First-principles data

dicesium sodium ferricyanide (#14) by DFT (r2SCAN) → bulk modulus 21 GPa
Ag2CuS4Ta (#31) by DFT (r2SCAN) → conduction-band effective mass 1.20 m₀
ScTaB4 (Immm) by DFT (r2SCAN) → 3d orbital population per Sc atom (occupied states) 2.0, barycentre of the filled part of the Sc 3d band referenced to the Fermi energy -3.69 eV, 5d orbital population per Ta atom (occupied states) 3.8, barycentre of the filled part of the Ta 5d band referenced to the Fermi energy -4.19 eV, 2p orbital population per B atom (occupied states) 2.5, barycentre of the filled part of the B 2p band referenced to the Fermi energy -5.34 eV
Ca3CrTa3N8 (R-3m) by DFT (r2SCAN) → VB1–VB2 splitting in the spin channel of the VBM 0.22 eV
Fr2NiMnF6 (R3m) by r²SCAN+U → average volume of francium atoms by Bader partitioning 34.4 Å³, average volume of nickel atoms by Bader partitioning 8.9 Å³, average volume of manganese atoms by Bader partitioning 10.3 Å³, average volume of fluorine atoms by Bader partitioning 14.1 Å³
Ag2As2Si (#122) by r²SCAN shifted to the HSE06 gap → ordinary index no at 589 nm (E ⊥ c) 4.67, refractive index nc at 589 nm 4.57
Y3CBi (Cmmm) by DFT (r2SCAN) → 4d orbital population per Y atom (occupied states) 2.0, 2p orbital population per C atom (occupied states) 3.3, barycentre of the filled part of the C 2p band referenced to the Fermi energy -2.52 eV, 6s orbital population per Bi atom (occupied states) 1.6, barycentre of the filled part of the Bi 6s band referenced to the Fermi energy -11.56 eV, 6p orbital population per Bi atom (occupied states) 3.8
CsLi3Sn4Br12 (Im-3) by r²SCAN+rVV10 → formation energy per atom -1.17 eV/atom
Cl3CrRb (#2) by r²SCAN+U+rVV10 shifted to the HSE06 gap → n at 589 nm along the indicatrix axis 52° from the crystallographic c axis 1.72, n (λ = 589 nm, E at 22° to b) 1.72, refractive index at 589 nm in a direction 23° from the a axis 1.77
Ag2AsCl8Rb (#2) by r²SCAN+rVV10 → Vzz(As) 2.83 ×10²¹ V/m², η of the EFG at As 0.57, absolute value of the nuclear quadrupole coupling constant of arsenic 21.3 MHz, highest nuclear quadrupole resonance frequency of arsenic 11.2 MHz
HfMnTi (#38) by DFT (r2SCAN) → saturation magnetic polarisation Js 0.050 T, spin polarization at the Fermi level 20 %
Y3Zn3Zr2 (#71) by DFT (r2SCAN) → shear elastic modulus 42.1 GPa, modulus of elasticity 106 GPa, Poisson ratio 0.26, density 5.89 g/cm³, bulk modulus under hydrostatic loading 72.6 GPa, elastic anisotropy (universal index) 0.45
La3CuAl3Sn2 (P-62m) by DFT (r2SCAN) → absolute value of the nuclear quadrupole coupling constant of copper 5.38 MHz, highest nuclear quadrupole resonance frequency of copper 2.69 MHz, Vzz(Al) 1.35 ×10²¹ V/m², η of the EFG at Al 0.22, absolute value of the nuclear quadrupole coupling constant of aluminum 4.78 MHz, highest nuclear quadrupole resonance frequency of aluminum 1.42 MHz
Fe4Ge2Y (#136) by DFT (r2SCAN) → saturation magnetic polarisation Js 1.09 T, spin polarization at the Fermi level -31 %
Hf2Mg2Pt3 (#166) by DFT (r2SCAN) → lightness (L*) 81, a* value -3, b* (CIELAB color) 18, C*ab 18
Mo3Te4Se2 (P3m1) by r²SCAN+rVV10 shifted to the HSE06 gap → calculated absorption onset energy minus bandgap 0.78 eV, direct absorption edge (α = 10 μm⁻¹) 1.65 eV, absorption coefficient at 589 nm from direct transitions 30 per μm, maximum theoretical PV efficiency for a 0.5-micrometer-thick absorber (direct absorption only) 10.3 %
Y2AuZn (Pm) by DFT (r2SCAN) → formation energy per atom -0.66 eV/atom
Co6IrPt (#187) by DFT (r2SCAN) → minimum Co–Co interatomic distance 2.48 Å, minimum Co–Ir interatomic distance 2.57 Å, minimum Co–Pt interatomic distance 2.58 Å
NbNi2Pd (Pmmn) by DFT (r2SCAN) → niobium 4d density of states at the Fermi energy per eV per niobium atom 0.80, nickel 3d density of states at the Fermi energy per eV per nickel atom 0.52, palladium 4d density of states at the Fermi energy per eV per palladium atom 0.31
LaSTeY (#160) by r²SCAN+rVV10 → ε2^inter(3 eV) 4.1, ε2^inter(5 eV) 6.1
O6P4S4 (#120) by r²SCAN+rVV10 shifted to the HSE06 gap → refractive index in the long-wavelength limit 1.81, high-frequency dielectric constant 3.26, index of refraction at 589 nm 1.84, long-wavelength birefringence 0.004, birefringence Δn at 589 nm 0.005, V-number 31
CsS3Sn (#2) by r²SCAN+rVV10 → conduction-band density-of-states effective mass 1.1 m₀, conduction-band effective DOS at 300 K 2.9e+19 per cm³, E_CB2 − E_CB1 0.62 eV, hole effective mass mp* 4.1 m₀, mdh* 4.8 m₀, 300 K effective density of valence-band states NV 2.6e+20 per cm³
Tl8PaSe6 (R-3) by r²SCAN+rVV10 shifted to the HSE06 gap → calculated absorption onset energy minus bandgap 0.10 eV, direct absorption edge (α = 10 μm⁻¹) 3.10 eV, absorption coefficient at 589 nm from direct transitions 1.4 per μm, maximum theoretical PV efficiency for a 0.5-micrometer-thick absorber (direct absorption only) 22.2 %
Cs2O7Sb2Sc2 (#164) by hybrid DFT (HSE06) → calculated smallest direct gap 4.84 eV, calculated band gap including spin-orbit coupling 4.66 eV, calculated minimum direct band gap with spin-orbit coupling 4.83 eV